| Formula | Symmetry | Case | Functional | Remark | Result |
|---|---|---|---|---|---|
| Sr4SeSTe2 | Pmm2 | - | DFT-r2SCAN | doubtful | electron effective mass 0.38 m₀ |
| SnVO4 | Cmmm | periodic 1/1 multilayer | DFT-r2SCAN | - | E_form -2.2 eV atom⁻¹ |